crystal & symmetry & case & theory & remark & result \\
\hline
substitutional fluorine impurity (F_O) in amorphous In-Ga-Zn-O of composition In:Ga:Zn = 3:2:1 & - & fourfold-coordinated O site, originally 1.91 Å from Ga, 2.17 and 2.21 Å from two In, 2.24 Å from Zn, Fermi level at the bottom of the conduction band, ½F$_{2}$ and ½O$_{2}$ as references & HSE & a learned potential made the glass; not checked against measurements; one site in one model; includes a lasting rearrangement of the glass & formation energy (charge +1) -1.23 eV \\
SiHI$_{2}$ coadsorbed with a pre-existing acetylacetonate adlayer (2.6 acac per nm²) on a Co/Si-terminated CoSi(100) slab & - & 1.56 nm² cell, acac: acetylacetonate & rev-vdW-DF2 & this method missed its lab check on clean surfaces & formation energy (against HI(g), SiH4(g) and H2(g)) -2.42 eV \\
Al(CH$_{3}$O)/D0_23-ZrAl$_{3}$(110) (Al-terminated) & - & - & rev-vdW-DF2 & this method missed its lab check & formation energy (against Al(s), CH4(g), H2O(g) and H2(g)) -0.16 eV \\
H interstitial near the Al$_{2}$O$_{3}$–Ge(001) interface & - & 0.3 Å into the Ge from interface 2, the lower (001) face of Ge against Al2O3, bonded to 1 O at charge +1, bonded to 1 O at charge -1, Fermi level at the VBM of Ge, against H2 molecules & HISS & one site in one model; its rebonding leaves an atom further out short of a bond; not checked against measurements & formation energy (charge 0) 1.72 eV \\
single oxygen vacancy near the interface between (100)-oriented orthorhombic Hf$_{0.5}$Zr$_{0.5}$O$_{2}$ and the amorphous Al$_{2}$O$_{3}$ beneath it & - & 2.3 Å into the amorphous Al2O3 from interface 1, at a site bonded to 3 Al, Fermi level at the VBM of orthorhombic Hf0.5Zr0.5O2, against O2 molecules & HSE & one site in one model; a lower structure may be missing; not checked against measurements & formation energy (charge +2) -1.65 eV \\
missing oxygen atom in amorphous In-Nb oxide with an In-to-Nb atomic ratio of 5:1 & - & mean across sites, E$_{F}$ at CBM, reservoir ½O$_{2}$ & r²SCAN & a learned potential made the glass; not checked against measurements; single trapped electrons weren't searched, and may be lower in hybrids; some of its traps are shallow in r2SCAN, and may ionise in a larger cell; at some sites another trap is over 1 eV lower & formation energy (charge 0) 3.78 eV \\
adsorbed CH$_{2}$OH on Mo(110) with preadsorbed CH$_{2}$CHCHCH$_{2}$ at 1.8 per nm² & - & slab cell with a surface area of 1.12 nm² & optB88-vdW//rev-vdW-DF2 & the same calculation in rev-vdW-DF2 missed its lab check on clean surfaces; the layer has a lower arrangement that the search missed & formation energy (against CH4(g), H2O(g) and H2(g)) 0.53 eV; change in adsorption energy from the clean surface (positive if weaker) 0.05 eV \\
atomic C on Al-precovered (14.3 nm⁻²) Al/Co-terminated CoAl(110) & - & slab cell with a surface area of 0.91 nm² & optB88-vdW//rev-vdW-DF2 & the same calculation in rev-vdW-DF2 missed its lab check on clean surfaces; the surface itself rearranges & formation energy (against CH4(g) and H2(g)) 1.33 eV; change in adsorption energy from the clean surface (positive if weaker) -0.19 eV \\
cyclo[CCCH$_{2}$CH$_{2}$CH(O)CCH$_{2}$CH] surface species on iridium (100) & - & - & optB88-vdW//rev-vdW-DF2 & the same calculation in rev-vdW-DF2 missed its lab check & formation energy (against H2O(g), CH4(g) and H2(g)) 6.60 eV \\
atomic O adsorbed on Ru(0001) precovered with 3.1 Me-amd per nm² & - & 1.59 nm² cell, Me-amd: N,N'-dimethylacetamidinate & RPBE//rev-vdW-DF2 & the same calculation in rev-vdW-DF2 missed its lab check on clean surfaces & formation energy (against H2O(g) and H2(g)) -0.01 eV \\
F interstitial in amorphous In-Ga-Zn-O (In:Ga:Zn = 1:4:1) & - & site where it relaxes to a fluoride ion in the -1 charge state, F coordinated to Ga (1.83 Å) and Zn (2.46 Å), Fermi level at the CBM, relative to ½F$_{2}$ & r²SCAN & a learned potential made the glass; not checked against measurements; one site in one model & formation energy (charge -1) -3.91 eV \\
single oxygen vacancy near the interface between (100)-oriented orthorhombic HfO$_{2}$ and the amorphous SiO$_{2}$ beneath it & - & 4.6 Å into the amorphous SiO2 from interface 2, at a site bonded to 2 Si, Fermi level at the VBM of orthorhombic HfO2, against O2 molecules & HISS & one site in one model; not checked against measurements & formation energy (charge +1) 4.29 eV; formation energy (charge 0) 5.71 eV \\
O interstitial in amorphous In-Ga-Zn-O (In:Ga:Zn = 1:2:1) & - & at a site where it rests at charge 0 as a peroxide ion, with O bonded to Ga at 1.87 Å, Zn at 2.22 Å, and O bonded to Zn at 1.96 Å, In at 2.15 Å, Fermi level at the conduction band minimum, against ½O2 & HSE & a learned potential made the glass; not checked against measurements, and a related check on crystals missed; one site in one model; includes a lasting rearrangement of the glass & formation energy (charge -2) -1.12 eV \\
Al on Si's site near the interface of SiO2 on the polar faces of 4H-SiC & - & 5.9 Å into the 4H-SiC from interface 1, the Si face, (0001), of 4H-SiC against SiO2, at a site bonded to 4 C, Fermi level at the VBM of 4H-SiC, against fcc Al and Si & HSE & one site in one model; a hybrid's energy for a metal is a doubtful reference; not checked against measurements & formation energy (charge 0) 1.99 eV; formation energy (charge -1) 2.54 eV \\
interstitial O near the interface of HfO2/SiO2 on Si0.5Ge0.5(001) strained to Si & - & 0.1 Å into the amorphous SiO2 from interface 1, the upper (001) face of Si0.5Ge0.5 against SiO2, bonded to 2 Si at charge 0, bonded to 2 Si at charge -2, Fermi level at the VBM of Si0.5Ge0.5, against O2 molecules & HSE & one site in one model; the defect moves or rebonds away from this site; not converged with the cell's size; not checked against measurements & formation energy (charge 0) -3.88 eV; formation energy (charge -1) -2.01 eV \\
Ga on Si's site near the interface of Si3N4 on the polar faces of GaN & - & 0.8 Å into the amorphous Si3N4 from interface 2, the N face, (000-1), of GaN against Si3N4, at a site bonded to 4 N, Fermi level at the VBM of GaN, against α-Ga and Si & r²SCAN & one site in one model; not checked against measurements & formation energy (charge -1) 3.71 eV \\
adsorbed C$_{2}$H$_{5}$ on the Al/Cu-terminated (001) facet of the η2 phase of CuAl (lattice parameters a > c > b) & - & - & r2SCAN+rVV10//rev-vdW-DF2 & the same calculation in rev-vdW-DF2 missed its lab check & formation energy (against CH4(g) and H2(g)) 0.77 eV \\
an O vacancy in amorphous In-W oxide (In:W = 5:1) & - & mean over 3 sites with 2 In around the O site, Fermi level at the conduction band minimum, against ½O2 & HSE & a learned potential made the glass; not checked against measurements; single trapped electrons weren't searched, and may be lower in hybrids & formation energy (charge +2) 3.07 eV \\
CH$_{2}$CCH on the Al/Cu-terminated (101) facet of the θ phase of CuAl$_{2}$ & - & - & optB88-vdW//rev-vdW-DF2 & the same calculation in rev-vdW-DF2 missed its lab check & formation energy (against CH4(g) and H2(g)) 3.49 eV \\
H_i point defect near the interface of a-HfO$_{2}$ on a-In$_{2}$O$_{3}$ & - & site in a-HfO$_{2}$ at 3.4 Å from interface no. 1, bound to 1 O in the +1 state and to 2 Hf in the -1 state, Fermi energy at the a-In$_{2}$O$_{3}$ valence band edge, vs. H$_{2}$ molecules & HSE & one site in one model; its depth differs with its charge; not checked against measurements & formation energy (charge +1) -3.41 eV \\
CH$_{3}$CHCHC adsorbed on the Pt (111) facet & - & - & RPBE//rev-vdW-DF2 & the same calculation in rev-vdW-DF2 missed its lab check & formation energy (against CH4(g) and H2(g)) 4.53 eV \\
Ti on Si's site near the interface of SiO2 on Si0.75Ge0.25(001) strained to Si & - & 1.3 Å into the amorphous SiO2 from interface 1, at a site bonded to 4 O, Fermi level at the VBM of Si0.75Ge0.25, against hcp Ti and Si & HISS & one site in one model; a hybrid's energy for a metal is a doubtful reference; not checked against measurements & formation energy (charge 0) -0.71 eV \\
O vacancy in amorphous In–W–Zn–O with a cation ratio In:W:Zn of 3:1:2 & - & O site with 3 In + 1 Zn neighbours, averaged over 5 sites, E$_{F}$ = CBM, ½O$_{2}$ reference & HSE & a learned potential made the glass; not checked against measurements; single trapped electrons weren't searched, and may be lower in hybrids & formation energy (charge +2) 3.63 eV \\
SiI adsorbed on Si-terminated Mo3Si(110) precovered with 17.7 Si per nm² & - & 1.35 nm² cell & rev-vdW-DF2 & this method missed its lab check on clean surfaces; the surface itself rearranges; the search may have missed a lower arrangement of the layer & formation energy (against SiH4(g), HI(g) and H2(g)) -1.53 eV; change in adsorption energy from the clean surface (positive if weaker) 0.07 eV \\
an O vacancy near the interface of GeO2 on Ge(001) & - & 4.8 Å into the amorphous GeO2 from interface 1, at a site bonded to 2 Ge, Fermi level at the VBM of Ge, against O2 molecules & HISS & one site in one model; not converged with the cell's size; not checked against measurements & formation energy (charge +2) 5.36 eV \\
an O vacancy near the interface of amorphous ZrO2 on amorphous SiO2 & - & 2.0 Å into the amorphous ZrO2 from interface 2, at a site bonded to 3 Zr, Fermi level at the VBM of amorphous ZrO2, against O2 molecules & HISS & one site in one model; not checked against measurements & formation energy (charge 0) 6.16 eV \\
NiCl adsorbed on Si-terminated NiSi$_{2}$(111) precovered with 6.1 I per nm² & - & slab cell with a surface area of 1.15 nm² & r2SCAN+rVV10//rev-vdW-DF2 & the same calculation in rev-vdW-DF2 missed its lab check on clean surfaces; an adsorbed state may be short-lived & formation energy (against Ni(s), HCl(g) and H2(g)) -0.87 eV; change in adsorption energy from the clean surface (positive if weaker) 0.55 eV \\
missing arsenic atom near the interface of In$_{0.5}$Ga$_{0.5}$As coherently grown on InP(001) & - & 0.8 Å into the In0.5Ga0.5As from interface 1, at a site bonded to 1 Ga + 3 In, Fermi level at the VBM of In0.5Ga0.5As, against grey As & HISS & one site in one model; not converged with the cell's size; not checked against measurements & formation energy (charge -2) 5.57 eV; formation energy (charge -3) 7.00 eV \\
rhodium aluminide (RhAl) & Pm$\bar{3}$m & V$_{\mathrm{Al}}^{0}$ defect & r²SCAN & not checked against measurements & formation energy (against bulk Al) 2.13 eV \\
interstitial Cl in loosely packed, low-density amorphous InGaZnO$_{4}$ (4.75 g/cm³) & - & at a site where it is a chloride anion at net charge -1, Cl bound to neighboring In at 2.60 Å and Zn at 2.71 Å, electron chemical potential at the CBM, μ_Cl = ½μ(Cl$_{2}$) & HISS & a learned potential made the glass; not checked against measurements; one site in one model & formation energy (charge -1) -1.90 eV \\
interstitial Ga near the interface of amorphous SiO2 on amorphous InGaZnO4 (model 2) & - & 0.9 Å into the amorphous InGaZnO4 from interface 2, bonded to 5 O at charge +3, bonded to 3 O + 1 Si at charge +1, Fermi level at the VBM of amorphous InGaZnO4, against α-Ga & HSE & one site in one model; not converged with the cell's size; an unsure charge correction; a hybrid's energy for a metal is a doubtful reference; not checked against measurements & formation energy (charge +3) -7.90 eV \\
adsorbed H atom on the Al-terminated Al$_{3}$Ti(110) surface precovered with 10.7 C atoms/nm² & - & slab cell with a surface area of 1.4 nm² & optB88-vdW//rev-vdW-DF2 & the same calculation in rev-vdW-DF2 missed its lab check on clean surfaces; the surface itself rearranges; the layer rearranges into a lower form than its reference; the layer has a lower arrangement that the search missed; may include a further rebuilding of the surface & formation energy (against H2(g)) -0.69 eV; change in adsorption energy from the clean surface (positive if weaker) -0.55 eV \\